Simulation summary

compound & symmetry & case & functional & remark & result \\
\hline
Cu3PSe3S (110) & Cm & terminated by half a plane of Cu, with Se, Cu and S beneath, from the bulk band edges & r2SCAN & - & E_vac − E_VBM 4.6 eV \\
BaPd(PO4)2 & C2/m & K_Ba, in equilibrium with the phases into which the crystal would decompose & r2SCAN with HSE06 band edges & further charges may be stable & energy of formation for net charge -1 with the electron chemical potential at the VBM 1.67 eV \\